DFT results

r2SCAN+rVV10 gives a film of monoclinic Ir4Si5(001) on tetragonal MnF2(101) (remark: this method failed a lab check: work of separation) a separation work of 1.10 J/m^2.

r2SCAN gives IrSi on ZnS(001) an interfacial energy σ of 1.86 J/m^2.